Crystal & Case & Method & Remark & BE(Ta 4f7/2) relative to the Fermi edge with single-line experimental calibration [eV] & Ta 4f7/2 BE shift from the substrate signal [eV] & Ta 4f7/2 BE shift from the substrate line (initial-state part only) [eV] & Relaxation contribution to the Ta 4f7/2 chemical shift with respect to the substrate peak [eV] \\
\hline
bare Ta(110) slab & surface Ta atom (bonded to 10 Ta, and to 2 Cl of the adsorbate; 0.1 Å above the adsorbate-free surface's top heavy atom) beside the adsorbed product of the step HfCl4 → HfCl3* + Cl*, coverage 0.81 per nm² & r2SCAN ΔSCF on r2SCAN+rVV10 geometries & its lab check passed, but had no case like this; the product may have lower forms & 22.31 & 0.74 & 0.87 & -0.13 \\